r2SCAN+rVV10 predicts that copper(II) bromide (C2/m) (T = 300 K) has an a-axis lattice thermal conductivity of 0.98 W/m·K, a κ<sub>ph</sub> ∥ b of 7.1 W/m·K and a lattice thermal conductivity along the c axis of 0.56 W/m·K.

DFT (r2SCAN) predicts that thallium chlorate (R3m) has an elastic stiffness constant C<sub>11</sub> of 44.8 GPa, an elastic stiffness constant C<sub>12</sub> of 20.0 GPa, an elastic stiffness constant C<sub>13</sub> of 18.1 GPa, an elastic stiffness constant C<sub>33</sub> of 23.5 GPa, an elastic stiffness constant C<sub>44</sub> of 12.1 GPa and an elastic stiffness constant C<sub>14</sub> of -1.1 GPa.